Simulation summary

DFT-PBEsol run on InGaAsSb (P-4m2) finished: calculated energy of the lowest unoccupied state relative to the highest occupied state = 0.000 eV
DFT (r2SCAN) run on In7GaAs8 (Cm) finished: calculated energy of the lowest unoccupied state relative to the highest occupied state = 0.110 eV
MS1 run on Li2Cd2PSb (R3m), neutral lithium vacancy (4-fold site), 24-atom supercell finished: calculated energy of the lowest unoccupied state relative to the highest occupied state = 0.000 eV
DSH run on ZnO (R3m), neutral zinc vacancy (site 3 of 3), 24-atom supercell finished: calculated energy of the lowest unoccupied state relative to the highest occupied state = 1.407 eV, net spin magnetisation per cell = 2 Bohr magnetons, largest atomic spin magnetic moment = 0.642 Bohr magnetons
DFT-PBEsol run on SnGe2SSe2 (P3m1), gallium incorporated on the tin sublattice (next to 3 S and 3 Se), Ga doping level: 16.7% (remark: doubtful: it relaxed to a cell whose proportions differ from the given one's by over 8%) finished: calculated energy of the lowest unoccupied state relative to the highest occupied state = 0.000 eV
r²SCAN+rVV10 run on plattnerite (PbO2), tungsten incorporated on the lead sublattice, 1 of 8 replaced finished: calculated energy of the lowest unoccupied state relative to the highest occupied state = 0.000 eV
hybrid DFT (HSE06) run on CdZn5SeTe5 (P3m1), iodine incorporated on the selenium sublattice, 1 of 4 replaced finished: calculated energy of the lowest unoccupied state relative to the highest occupied state = 0.000 eV
hybrid DFT (HSE06) run on Si, cobalt substitutional, 1 of 32 replaced finished: calculated energy of the lowest unoccupied state relative to the highest occupied state = 0.000 eV, net spin magnetisation per cell = 1 Bohr magnetons, largest atomic spin magnetic moment = 1.535 Bohr magnetons
hybrid DFT (HSE06) run on MgFe2P2O8 (P1), neutral magnesium self-interstitial, 26-atom supercell finished: calculated energy of the lowest unoccupied state relative to the highest occupied state = 1.821 eV, net spin magnetisation per cell = 14 Bohr magnetons, largest atomic spin magnetic moment = 3.300 Bohr magnetons
hybrid DFT (HSE06) run on Ga3AlAs4 (P21), cadmium incorporated on the gallium sublattice (site 3 of 3), 1 of 12 replaced finished: calculated energy of the lowest unoccupied state relative to the highest occupied state = 0.000 eV
DFT (r2SCAN) run on In3Ga3As2Sb4 (Pmm2), zinc incorporated on the gallium sublattice (site 1 of 3), 1 of 6 replaced finished: calculated energy of the lowest unoccupied state relative to the highest occupied state = 0.000 eV
HISS run on Li2PbF6 (R3) finished: calculated energy of the lowest unoccupied state relative to the highest occupied state = 6.462 eV